- monoclinic Cd₄S₂Te₃Zn (#8), neutral V_Cd center (next to 1 S and 3 Te), 30-atom cell, chemical potentials of the pure elements: optB86b-vdW (remark: doubtful: it includes the strain energy of another functional's geometry) formation energy 2.21 eV
- Heusler FeRu₂Sn, (110) surface, thickness t = 6.5 Å: DFT (PBEsol) electronic density of states near the Fermi level (within about 0.2 eV) 1.076 states/eV per atom, spin polarization P close to the Fermi level 10.35 %, maximum atom-resolved spin moment 2.961 Bohr magnetons